Computed values

* K3NbH6 (P21/c): r²SCAN net moment 0.00 μB per atom
* rhombohedral Ti$_{2}$PBr$_{2}$ (R$\bar{3}$m): r²SCAN+D3 net moment 0.00 μB per atom
* tetragonal K$_{2}$PdPb$_{4}$ (I4/mcm): r²SCAN+rVV10 net moment 0.00 μB per atom
* trigonal PaPtGe (P3m1): r²SCAN net moment 0.00 μB per atom
* tetragonal BaPtGe$_{2}$Sb (I4mm): r²SCAN net moment 0.00 μB per atom
* AgSbO3 (Fd-3m): r²SCAN net moment 0.00 μB per atom
* YMn2Ge2 (I4/mmm): r²SCAN+rVV10 net moment 0.00 μB per atom
* rhombohedral Si$_{3}$(PO$_{4}$)N$_{3}$ (R3m): r²SCAN net moment 0.00 μB per atom
* full-Heusler Ni$_{2}$HfSn: r²SCAN net moment 0.00 μB per atom
* Cs2NiO3 (C2/m): r²SCAN+rVV10 net moment 0.00 μB per atom
* RbK2As (Fm-3m): r²SCAN net moment 0.00 μB per atom
* rhombohedral CsCN (R3m): r²SCAN+rVV10 net moment 0.00 μB per atom